F6 Hg3 S2 Zr1 [P$\bar{3}$m1, #164] by r2SCAN meta-GGA => elastic constant (C11) 66.7 GPa, elastic constant (C12) 34.0 GPa, elastic constant (C13) 25.4 GPa, elastic constant (C33) 28.0 GPa, elastic constant (C44) 19.1 GPa, elastic constant (C14) 5.3 GPa
Li2Ca4Si4O13 [P-1] by r2SCAN meta-GGA => elastic constant (C24) -0.4 GPa, elastic constant (C25) 1.8 GPa, elastic constant (C26) 1.9 GPa, elastic constant (C34) -14.4 GPa, elastic constant (C35) 0.0 GPa, elastic constant (C36) 1.7 GPa
Al1 La8 [I4/mmm, #139] by r2SCAN meta-GGA => elastic constant (C11) 47.3 GPa, elastic constant (C12) 19.1 GPa, elastic constant (C13) 17.5 GPa, elastic constant (C33) 45.0 GPa, elastic constant (C44) 20.8 GPa, elastic constant (C66) 4.3 GPa
monoclinic wolframite-type CuWO$_{4}$ by r2SCAN meta-GGA => elastic constant (C46) 15.3 GPa
Ba2 Ir7 O18 [P$\bar{1}$, #2] by r2SCAN meta-GGA => elastic constant (C45) 7.4 GPa, elastic constant (C46) -10.0 GPa, elastic constant (C56) 7.6 GPa
NiPdTe4 [P2/m] by r²SCAN+rVV10 => elastic constant (C44) 46.4 GPa, elastic constant (C55) 21.2 GPa, elastic constant (C66) 23.7 GPa, elastic constant (C15) -3.2 GPa, elastic constant (C25) -11.3 GPa, elastic constant (C35) 6.4 GPa
As1 Se4 Y1 [P$\bar{1}$, #2] by r²SCAN+rVV10 => elastic constant (C44) 7.4 GPa, elastic constant (C55) 11.6 GPa, elastic constant (C66) 15.9 GPa, elastic constant (C14) 4.6 GPa, elastic constant (C15) -7.1 GPa, elastic constant (C16) -12.4 GPa
Ca1 O20 P7 Y1 [C2/c, #15] by r2SCAN meta-GGA => elastic constant (C46) 2.8 GPa